With r2SCAN+SOC, we obtain for In6Se7 (P2_1/m, monoclinic) (remark: The undoped crystal's own electrons and holes change the coefficient by 10 μV/K or more up to 10¹⁹ per cm³ at 300 K, up to 10¹⁹ at 600 K and up to 10²⁰ at 900 K, and the second set's often at heavier doping and lower temperature too. Those values, of which some even have their sign reversed, hang on the gap, and on giving electrons and holes the same relaxation time. r2SCAN usually makes a gap too narrow. HSE06 gives these bands a gap of 0.30 eV) a S (undoped, τ ∝ 1/DOS, 300 K) of -56 μV/K, a S (undoped, τ ∝ 1/DOS, 600 K) of -46 μV/K and a S (undoped, τ ∝ 1/DOS, 900 K) of -39 μV/K.

With r2SCAN+U, we obtain for K2Co(HPO3)2·2H2O (C2/m, monoclinic) a K-projected mean phonon frequency of 125 1/cm, a Co-projected mean phonon frequency of 201 1/cm, a H-projected mean phonon frequency of 1607 1/cm, a P-projected mean phonon frequency of 580 1/cm and an O-projected mean phonon frequency of 444 1/cm.

With r2SCAN+rVV10, we obtain for α-arsenic telluride an As-projected mean phonon frequency of 128 1/cm and a Te-projected mean phonon frequency of 95 1/cm.

Calculations on Ho2OSeF2 (P6_3/m, hexagonal) with r²SCAN (remark: without LO-TO splitting) yield a highest optical phonon frequency at Γ of 555 1/cm.